{"formula": "zinc-blende gallium arsenide", "case": "H interstitial paired with a B-for-Ga substitution, charge +1, atom: As with 1 H at 1.54 Å, 1 B at 2.14 Å and 2 Ga at 2.53 Å, 1.5 Å from the defect", "xc": "HSE06 ΔSCF on r2SCAN geometries", "remark": "such values missed their lab check; one k-point can split like atoms by about 0.3 eV", "As 3d core-level shift relative to the perfect crystal [eV]": 1.14}